{"formula": "ordered PbS0.5Se0.5", "sg": "P4/mmm", "case": "at p = 1 GPa", "xc": "SevenNet-0 (machine-learned potential)", "volume per atom [A^3/atom]": 28.0}
{"formula": "Sc5InN6", "sg": "C2/m", "case": "+0.8% biaxial strain in the (001) plane", "xc": "DFT (PBE)", "hole effective mass mh* harmonically averaged over directions [mₑ]": 0.524, "strain energy per atom [meV per atom]": 1.646, "mean in-plane stress σ∥ (positive = tensile) [GPa]": 2.932}
{"formula": "PtS2", "case": "sheet, +1% biaxial strain in its plane", "xc": "r2SCAN meta-GGA", "strain energy per atom [meV per atom]": 2.606, "avg. in-plane σ2D (tension > 0) [N/m]": 1.200}
{"formula": "Ga2B2N3Sb", "sg": "Amm2", "xc": "rSCAN", "calculated Eg [eV]": 0.00}
{"formula": "GaBP2", "sg": "P-4m2", "xc": "DFT (PBEsol)", "remark": "doubtful: the gap is so narrow that the bands may be inverted", "electron effective mass m* [mₑ]": 0.25}
{"formula": "SnCdSe2", "case": "ultrathin sheet", "xc": "r2SCAN meta-GGA", "remark": "doubtful", "E_vac − E_CBM [eV]": 3.95}
{"formula": "Al2PSb", "sg": "Cm", "xc": "DFT-LDA", "volume per atom [A^3/atom]": 19.0}
{"formula": "M'-YTaO4", "sg": "P2/c", "case": "-1.5% biaxial strain in the (001) plane", "xc": "DFT (PBE)", "hole effective mass mh* harmonically averaged over directions [mₑ]": 1.843, "strain energy per atom [meV per atom]": 4.792, "mean in-plane stress σ∥ (positive = tensile) [GPa]": -4.091}
{"formula": "AgSbS2", "sg": "R3m", "xc": "MACE-MPA-0 (machine-learned potential)", "lowest zone-centre optic mode frequency (negative when imaginary) [cm^-1]": 36.99}
{"formula": "Sr2FeMoO6", "sg": "Fm-3m", "xc": "DFT (PBEsol)", "near-Fermi-level density of states (DOS, window half-width ≈ 0.2 eV) [states/eV per atom]": 0.162, "spin polarization near the Fermi level [%]": -98.11, "highest spin magnetic moment among all atomic sites [μ_B]": 3.525}
{"formula": "Pd2NiAg2Cu7", "sg": "Pmm2", "xc": "EAM (force field)", "volume per atom [A^3/atom]": 13.4}
{"formula": "GeSi2O6", "sg": "C2", "xc": "r2SCAN meta-GGA", "electron effective mass m* [mₑ]": 0.53}
{"formula": "Ta", "sg": "Im-3m", "case": "+1.12% shear deformation between [110] and [001]", "xc": "DFT (PBE)", "near-Fermi-level density of states (DOS, window half-width ≈ 0.2 eV) [states/eV per atom]": 1.351, "average Fermi velocity [10⁵ m/s]": 5.857, "strain energy per atom [meV per atom]": 0.509, "σ_shear [GPa]": 0.847}
{"formula": "zinc-blende CuCl", "case": "under uniaxial strain of -2% in the [001] direction", "xc": "PBE+D4", "lowest zone-centre optic mode frequency (negative when imaginary) [cm^-1]": 134.1}
{"formula": "WSe2", "case": "ultrathin sheet", "xc": "DFT (PBEsol)", "unit-cell edge length a [angstrom]": 3.273, "mean distance to the closest neighbouring atom [angstrom]": 2.525, "thickness t measured between outermost atomic centres [angstrom]": 3.350}
{"formula": "Ga5InP6", "sg": "P3m1", "xc": "DFT (PBEsol)", "volume per atom [A^3/atom]": 20.9}